reaction Hf(N(CH3)2)2Cp(NH)* → Hf(HN(CH3)2)(N(CH3)2)CpN* on Hf/N-terminated HfN(100) by r²SCAN+rVV10//rev-vdW-DF2 (remark: the same calculation in rev-vdW-DF2 missed its lab check; the barrier may be far too high, as the path may not begin at the reactant's lowest pose; further bonds break past the saddle) -> activation energy from the adsorbed reactant 2.56 eV
the reaction SiBr2Cl2* → SiBrCl2* + Br* on Mo/Si-terminated tetragonal MoSi2(110) by optB88-vdW//rev-vdW-DF2 (remark: the same calculation in rev-vdW-DF2 missed its lab check; the saddle has no imaginary mode on a rigid slab; the barrier may be too low, as DFT didn't follow the whole path) -> activation energy from the adsorbed reactant 0.28 eV, E_TS − E(gas-phase reactant) -2.03 eV
decomposition of adsorbed Al(CH3CH(CH2)CH3)3Cl to adsorbed Al(CH3CH(CH2)CH3)3 and adsorbed Cl on IrAl(110) terminated by both Al and Ir by optB88-vdW//rev-vdW-DF2 (remark: the same calculation in rev-vdW-DF2 missed its lab check; a bond is so stretched that an adsorbate may be little more than its pieces; the saddle has no imaginary mode on a rigid slab; the barrier may be too low, as DFT didn't follow the whole path) -> activation energy from the adsorbed reactant 0.53 eV
surface step Al(CH3)2Cl(ads) → Al(CH3)Cl(ads) + CH3(ads) on Al/Sc-terminated Al3Sc(111) with a preadsorbed I coverage of 5.2 nm⁻², surface cell area 1.16 nm² by optB88-vdW//rev-vdW-DF2 (remark: the same calculation in rev-vdW-DF2 missed its lab check on clean surfaces' barriers; the layer rearranges into a higher form than its reference, and a lower one may exist) -> activation energy from the adsorbed reactant 0.86 eV, change in transition-state energy from the clean surface, with both energies relative to the gas 0.82 eV
reaction Ir(CH2CHCHCH2)(Cp)* → Ir(cyclo[CCHCHCHCH])(CH2CHCHCH2)* + H* on Ir(211) precovered with 7.7 NH per nm², surface cell area 1.82 nm² by rev-vdW-DF2 (remark: this method missed its lab check on clean surfaces' barriers) -> activation energy from the adsorbed reactant 1.18 eV, change in transition-state energy from the clean surface, with both energies relative to the gas 3.38 eV
cyclo[C(CHCH3)CH(O)CHCHCH]* → cyclo[C(CHCH2)CH(O)CHCHCH]* + H* on Rh(100) by r²SCAN+rVV10//rev-vdW-DF2 (remark: the same calculation in rev-vdW-DF2 missed its lab check) -> activation energy from the adsorbed reactant 0.28 eV
CH3OH(ads) → CH3O(ads) + H(ads) on Ru(0001) at a CO precoverage of 9.8 nm⁻², surface cell area 1.02 nm² by r²SCAN+rVV10//rev-vdW-DF2 (remark: the same calculation in rev-vdW-DF2 missed its lab check on clean surfaces' barriers; the barrier may be too high, as the path starts above the reactants' lowest state) -> activation energy from the adsorbed reactant 1.05 eV, activation energy of the reverse reaction from the separately adsorbed products 1.53 eV, change in transition-state energy from the clean surface, with both energies relative to the gas -0.05 eV
breakup of surface-bound SiCl2I into surface-bound SiClI and Cl fragments on (021)-oriented, Si-terminated C49 TiSi2 (crystal axes chosen so that a < c < b) by r²SCAN+rVV10//rev-vdW-DF2 (remark: the same calculation in rev-vdW-DF2 missed its lab check; the surface itself rearranges; a bond is so stretched that an adsorbate may be little more than its pieces; further bonds break past the saddle) -> activation energy from the adsorbed reactant 0.05 eV
cleavage of SiHCl3* into SiHCl2* and Cl* on the (100) face of Co/Si-terminated CoSi predosed with 1.3 iPr-amd per square nanometre, 1.56 nm² cell, iPr-amd: N,N'-diisopropylacetamidinate by r²SCAN+rVV10//rev-vdW-DF2 (remark: the same calculation in rev-vdW-DF2 missed its lab check on clean surfaces' barriers; the saddle is mainly another motion than the bond's breaking; the slab's lower magnetic state isn't used) -> activation energy from the adsorbed reactant 0.21 eV, activation energy of the reverse reaction from the separately adsorbed products 2.15 eV
dissociation of Si3H8* into SiH3SiHSiH3* and H* on the Si-terminated (112) surface of tetragonal WSi2 precovered with 14.5 Si/nm², surface cell area 1.24 nm² by r²SCAN+rVV10//rev-vdW-DF2 (remark: the same calculation in rev-vdW-DF2 missed its lab check on clean surfaces' barriers; the surface itself rearranges; the layer rearranges into a lower form than its reference; an adsorbed state may be short-lived; the search may have missed a lower arrangement of the layer) -> activation energy from the adsorbed reactant 0.41 eV
reaction MoH2Cp2* → MoH2(Cp)* + (Cp)* on Mo(110) precovered with 10.3 CO per nm², surface cell area 1.75 nm² by optB88-vdW//rev-vdW-DF2 (remark: the same calculation in rev-vdW-DF2 missed its lab check on clean surfaces' barriers; an adsorbate's ring lies on the surface, and has nearly left its metal; an adsorbed state may be short-lived; the saddle has no imaginary mode on a rigid slab) -> activation energy from the adsorbed reactant 0.54 eV
the reaction Mo(NH3)P(PF3)* → MoP(PF3)* + NH3* on Mo/N-terminated β-Mo2N(001) by RPBE//rev-vdW-DF2 -> activation energy from the adsorbed reactant 0.72 eV
the reaction SiH3CH3* → CH3* + SiH3* on Ru/Si-terminated CsCl-type RuSi(110) precovered with 8.2 CH3 per nm², 0.97 nm² cell by r²SCAN+rVV10//rev-vdW-DF2 (remark: the same calculation in rev-vdW-DF2 missed its lab check on clean surfaces' barriers; the surface itself rearranges; the layer rearranges into a higher form than its reference, and a lower one may exist; the saddle has no imaginary mode on a rigid slab; the saddle is mainly another motion than the bond's breaking) -> activation energy from the adsorbed reactant 2.22 eV, activation energy of the reverse reaction from the separately adsorbed products 1.10 eV
breakdown of Co(CH2CHCH2)(CO)2 already adsorbed on Co/Si-terminated CoSi2(110) into Co(CO)2* and CH2CHCH2* by r²SCAN+rVV10//rev-vdW-DF2 (remark: the same calculation in rev-vdW-DF2 missed its lab check; the barrier may be too low, as DFT didn't follow the whole path) -> activation energy from the adsorbed reactant 0.75 eV
reaction TiCp2* → Ti(Cp)* + (Cp)* on Si/Ti-terminated Ti5Si3(0001) by RPBE//rev-vdW-DF2 (remark: the program warned about an electronic state) -> activation energy from the adsorbed reactant 0.31 eV
the reaction Ni(CH3N(CH3)CH2CHN(CH3)CH3)Cl2* → NiCl2* + CH3N(CH3)CH2CHN(CH3)CH3* on Al-terminated NiAl(100) by RPBE//rev-vdW-DF2 (remark: the saddle has no imaginary mode on a rigid slab; an earlier saddle may be higher) -> activation energy from the adsorbed reactant 0.08 eV
CHOH(ads) → COH(ads) + H(ads) on HfSi(210) (Si termination, b < c < a setting) by optB88-vdW//rev-vdW-DF2 (remark: the same calculation in rev-vdW-DF2 missed its lab check) -> activation energy from the adsorbed reactant 1.18 eV
reaction Si3H8* → SiH3SiH2* + SiH3* on Ni-terminated δ-Ni2Si(100) (axes b < a < c) precovered with 5.7 CO per nm², surface cell area 1.05 nm² by r²SCAN+rVV10//rev-vdW-DF2 (remark: the same calculation in rev-vdW-DF2 missed its lab check on clean surfaces' barriers; the layer rearranges into a higher form than its reference, and a lower one may exist; it may split as it lands; the barrier may be too high, as the path starts above the reactants' lowest state) -> activation energy from the adsorbed reactant 0.91 eV
CH2CHN(CH2)CH2(a) → CH2CHNCH2(a) + CH2(a) at the Al-terminated Ni2Al3(10-11) surface by optB88-vdW//rev-vdW-DF2 (remark: the same calculation in rev-vdW-DF2 missed its lab check) -> activation energy from the adsorbed reactant 1.54 eV
SiH3CH3* ⟶ CH3* + SiH3* on Ni/Si-terminated NiSi(111) with a Cp areal density of 1.9 per nm², surface cell area 1.54 nm² by rev-vdW-DF2 (remark: this method missed its lab check on clean surfaces' barriers; an adsorbed state may be short-lived; only an estimate, as no saddle converged) -> activation energy from the adsorbed reactant 0.97 eV
reaction Zr(N(CH3)2)(Cp)* → Zr(Cp)* + N(CH3)2* on Al-terminated D023-ZrAl3(110) by r²SCAN+rVV10//rev-vdW-DF2 (remark: the same calculation in rev-vdW-DF2 missed its lab check; the barrier may be too low, as DFT didn't follow the whole path) -> activation energy from the adsorbed reactant 1.15 eV
reaction Ru(chd)(CO)3* → Ru(chd)(CO)2* + CO* on Al-terminated RuAl(100) precovered with 16.1 H per nm², 1.61 nm² cell, chd: 1,3-cyclohexadiene by r²SCAN+rVV10//rev-vdW-DF2 (remark: the same calculation in rev-vdW-DF2 missed its lab check on clean surfaces' barriers; the saddle has no imaginary mode on a rigid slab; the saddle is mainly another motion than the bond's breaking; the top lies below the separated reactants or products) -> activation energy from the adsorbed reactant -0.38 eV, E_TS − E(gas-phase reactant) -2.51 eV, change in transition-state energy from the clean surface, with both energies relative to the gas -1.62 eV
adsorbed CH3NH splitting into adsorbed CH3 and NH on θ-CuAl2(101) (Al/Cu-terminated) by RPBE//rev-vdW-DF2 -> activation energy from the adsorbed reactant 2.09 eV
reaction NiCp(NO)* → Ni(NO)* + (Cp)* on Si-terminated NiSi2(111) precovered with 5.2 CH3 per nm², surface cell area 1.15 nm² by RPBE//rev-vdW-DF2 (remark: the reactant is unbound in this method, so this means little) -> activation energy from the adsorbed reactant 1.23 eV